Simulation summary

DFT-HSE06 gives Al2C2HfSc3 (space group #156) a calculated bandgap of 0.00 eV.

BEEF-vdW predicts that BaCaOSe (space group #186) has an effective mass of electrons of 0.34 m_0.

DFT-PBEsol predicts that AlCuRu (space group #69) has a bulk modulus B of 189 GPa.

DFT-r2SCAN predicts that AlAs3Ga3N (space group #160) has a V/N of 19.7 Å³ per atom.